Computed values

crystal  symmetry  functional  remark  result
Co$_2$Ni$_4$Ga$_2$C  P4/mmm, #123  DFT (r2SCAN)  -  K$_0$ 205 GPa
LiTaSiO5  P21/c  DFT (r2SCAN)  -  E$_{coh}$ (SOC) 6.48 eV atom⁻¹
BaSr$_3$In$_3$  R$\bar{3}$m, #166  DFT (r2SCAN)  -  volume-normalized absorption cross section of a small nanosphere in water (400–700 nm) 30 μm²/μm³; volume-normalized absorption cross section of a small nanosphere in water (700–1350 nm) 10 μm²/μm³
Hg$_2$RhF$_8$  P$\bar{1}$, #2  DFT (r2SCAN)  -  Θ$_{CW}$ 3.2 K
Cu2PdGeS4  I-42m  DFT (r2SCAN)  -  n(Ge 4p) per atom summed over filled states 2.2; n(S 3p) per atom summed over filled states 4.7; occupied S 3p band center relative to the Fermi level -4.26 eV
SrCaAg$_2$  Amm2, #38  DFT (r2SCAN)  -  reflectivity at 450 nm 63 %; reflectivity at 550 nm 65 %; reflectivity at 633 nm 69 %; reflectivity at 650 nm 69 %
WCr3Ir4  I4/mmm  DFT (r2SCAN)  metallic, and in good metals electrons carry most of the heat  B/G 1.62; longitudinal sound velocity 5.16 km s⁻¹; transverse wave speed c$_T$ 3.00 km s⁻¹; mean acoustic wave velocity 3.33 km s⁻¹; Debye temperature 412 K; minimum lattice thermal conductivity 1.1 W/m·K
SrPd$_2$Bi$_3$  C2/m, #12  r2SCAN+rVV10  -  avg. Bader charge (Sr) 1.37 e; avg. Bader charge (Pd) -0.72 e; avg. Bader charge (Bi) 0.02 e